Calculated properties

Within PBEsol on r2SCAN geometries, Li interstitial in a-TeO2 (charge state +1, averaged over cells) (remark: not checked against measurements; a learned potential made the glass) is found to have a migration barrier over 10 Å from the lowest-energy site of 0.84 eV. an extra Mn atom in porous organosilicate dielectric (SiCOH) with 2 CH3 : 3 Si (charge state 0, averaged over cells) was studied in DD-PBE0 on r2SCAN geometries (remark: not checked against measurements; the glass is a bond-switching model), where its migration barrier over 10 Å from the lowest-energy site equals 2.44 eV. Within HSE06 on r2SCAN geometries, Ni interstitial in a-Ga2O3 (charge state +2, averaged over cells) (remark: not checked against measurements; a learned potential made the glass) is found to have a migration barrier over 10 Å from the lowest-energy site of 2.60 eV. Within HSE06 on r2SCAN geometries, an interstitial Ag atom in organosilicate glass (SiCOH) with one methyl per three Si atoms (charge state 0, averaged over cells) (remark: not checked against measurements; the glass is a bond-switching model; a lower path may be missing) is found to have a migration barrier over 10 Å from the lowest-energy site of 0.50 eV. an extra La atom in amorphous Zn2SiO4 (charge +3, mean over cells) was studied in DD-PBE0 on r2SCAN geometries (remark: not checked against measurements; a learned potential made the glass; a lower path may be missing), where its migration barrier over 10 Å from the lowest-energy site equals 3.80 eV. Ni interstitial in a-TiO2 (charge state +2, averaged over cells) was studied in HSE06 on r2SCAN geometries (remark: not checked against measurements; a learned potential made the glass; a lower path may be missing), where its migration barrier over 10 Å from the lowest-energy site equals 2.23 eV. Within r2SCAN meta-GGA, Mo interstitial in a-Y2O3 (charge state 0, averaged over cells) (remark: not checked against measurements; a learned potential made the glass; charge or spin leaves the guest in some cells; a saddle is unconfirmed; may be too low, as a lower state was found; a lower path may be missing) is found to have a migration barrier over 10 Å from the lowest-energy site of 4.35 eV. an interstitial Ni impurity in carbon-doped silicon oxide (SiCOH) with 2 CH3 per 3 Si (charge state +1, averaged over cells) was studied in r2SCAN+rVV10 on r2SCAN geometries (remark: not checked against measurements; the glass is a bond-switching model), where its migration barrier over 10 Å from the lowest-energy site equals 0.92 eV. Within HSE06 on r2SCAN geometries, Ni interstitial in a-GeSe (charge state +1, averaged over cells) (remark: not checked against measurements; a learned potential made the glass; charge or spin leaves the guest in some cells) is found to have a migration barrier over 10 Å from the lowest-energy site of 0.99 eV. Within PBEsol on r2SCAN geometries, Rh interstitial in a-CaMgSi2O6 (charge state +1, averaged over cells) (remark: not checked against measurements; a learned potential made the glass; a lower path may be missing) is found to have a migration barrier over 10 Å from the lowest-energy site of 1.83 eV. an extra Ge atom in amorphous AlN (charge 0, mean over cells) was studied in r2SCAN meta-GGA (remark: not checked against measurements; a learned potential made the glass; a lower path may be missing), where its migration barrier over 10 Å from the lowest-energy site equals 4.37 eV. Within HSE06 on r2SCAN geometries, Mo interstitial in a-Na2Si2O5 (charge state +2, averaged over cells) (remark: not checked against measurements; a learned potential made the glass; a lower path may be missing) is found to have a migration barrier over 10 Å from the lowest-energy site of 2.30 eV. Within HSE06 on r2SCAN geometries, an extra K atom in amorphous ZnSnO3 (charge +1, mean over cells) (remark: not checked against measurements; a learned potential made the glass) is found to have a migration barrier over 10 Å from the lowest-energy site of 2.65 eV. Within DD-PBE0 on r2SCAN geometries, La interstitial in a-SrTiO3 (charge state +3, averaged over cells) (remark: not checked against measurements; a learned potential made the glass; a lower path may be missing) is found to have a migration barrier over 10 Å from the lowest-energy site of 4.50 eV. Within r2SCAN meta-GGA, a-SiOₓ with x = 1.75 and one extra Mo atom (charge state 0, averaged over cells) (remark: not checked against measurements; the glass is a bond-switching model) is found to have a migration barrier over 10 Å from the lowest-energy site of 2.12 eV. Ru interstitial in a-GeSe (charge state 0, averaged over cells) was studied in PBEsol on r2SCAN geometries (remark: not checked against measurements; a learned potential made the glass; a saddle is unconfirmed), where its migration barrier over 10 Å from the lowest-energy site equals 2.43 eV.